Simulation summary

LaHfN<sub>2</sub> (space group R-3m) by r2SCAN, from the optical spectrum => intraband plasma frequency 5.30 eV
Rb<sub>2</sub>K<sub>4</sub>O (space group I4/mmm) by r2SCAN, from the optical spectrum => intraband plasma frequency 2.63 eV
La3B15H2 (space group I4/mmm) by r2SCAN, from the optical spectrum => intraband plasma frequency 4.22 eV
In<sub>6</sub>SnO<sub>7</sub>(OH)<sub>7</sub> (space group P1), wavelength: 633, thickness: 10 by r2SCAN, from the optical spectrum => intraband plasma frequency 2.61 eV